{"compound": "Ag2ZnSnTe4", "space_group": "I-4", "system": "start: HSE06, carriers: electrons", "method": "G0W0 from HSE06, with spin-orbit coupling where it matters, averaged at 300 K, over all directions", "mean effective mass of conduction electrons from one-shot GW [m_0]": 0.104}
{"compound": "Ag3Sn2Si3P6", "space_group": "I-43m", "method": "G0W0 from r²SCAN, with spin-orbit coupling where it matters, averaged at 300 K, over all directions", "mean effective mass of conduction electrons from one-shot GW [m_0]": 0.336}
{"compound": "In4SnTe7", "space_group": "Pc", "system": "start: r²SCAN, carriers: electrons", "method": "G0W0 from r²SCAN, with spin-orbit coupling where it matters, averaged at 300 K, over all directions", "mean effective mass of conduction electrons from one-shot GW [m_0]": 0.32}
{"compound": "Sr2La2MgTi3O12", "space_group": "P1", "method": "G0W0 from r²SCAN, with spin-orbit coupling where it matters, averaged at 300 K, over all directions", "mean effective mass of conduction electrons from one-shot GW [m_0]": 0.955}
{"compound": "Ag2SiO3", "space_group": "P212121", "method": "G0W0 from r²SCAN, with spin-orbit coupling where it matters, averaged at 300 K, over all directions", "mean effective mass of conduction electrons from one-shot GW [m_0]": 0.479}
{"compound": "Ba2La3Ti3NbO15", "space_group": "P3c1", "method": "G0W0 from r²SCAN, with spin-orbit coupling where it matters, averaged at 300 K, over all directions", "mean effective mass of conduction electrons from one-shot GW [m_0]": 2.969}
{"compound": "AgInGeSe4", "space_group": "I-4", "method": "G0W0 from r²SCAN, with spin-orbit coupling where it matters, averaged at 300 K, over all directions", "mean effective mass of conduction electrons from one-shot GW [m_0]": 0.172}
{"compound": "In4Se3S", "space_group": "R3m", "system": "start: r²SCAN, carriers: electrons", "method": "G0W0 from r²SCAN, with spin-orbit coupling where it matters, averaged at 300 K, over all directions", "mean effective mass of conduction electrons from one-shot GW [m_0]": 0.157}